Computed values

formula & space group & theory & remark & magnetization M [Bohr magnetons per atom] \\
\hline
Zn$_{24}$InGa$_{23}$O$_{24}$N$_{24}$ & #8 & r2SCAN & - & 0.00 \\
Li$_{8}$YMg$_{48}$Sc$_{7}$O$_{64}$ & #139 & r2SCAN & - & 0.00 \\
Rb$_{3}$CaNb$_{4}$(PO$_{4}$)$_{8}$ & #1 & PBEsol & the magnetic order is undecided & 0.02 \\
Al(SH)S & #36 & vdW-DF3-opt2 & - & 0.00 \\
La$_{4}$Se$_{2}$Br$_{3}$ & #164 & r2SCAN+rVV10 & - & 0.00 \\
TaCd$_{7}$Zn$_{8}$Sn$_{16}$Sb$_{32}$ & #81 & r2SCAN+rVV10 & the magnetic order is undecided & 0.03 \\
Sc$_{8}$WIn$_{23}$ & #123 & r2SCAN & - & 0.00 \\
HfCo$_{3}$B$_{2}$ & #191 & r2SCAN+rVV10 & - & 0.00 \\
Sr$_{7}$SnW$_{16}$O$_{48}$ & #8 & r2SCAN+U & - & 0.22 \\
Sr$_{2}$TaNb$_{4}$O$_{9}$ & #123 & r2SCAN & - & 0.00 \\
YTiO$_{3}$F & #12 & r2SCAN & - & 0.00 \\
Hg$_{27}$S$_{26}$Br & #216 & HSE06 & - & 0.00 \\